Computed values

According to r2SCAN on PBEsol geometries, random vacancies on the Si sublattice of PtSi (space group No. 62) (6% of Si sites, equivalent to 3.0 per 100 total lattice sites) (remark: the perfect host distorts too) has a density of states at the Fermi level of 0.22 states/(eV atom).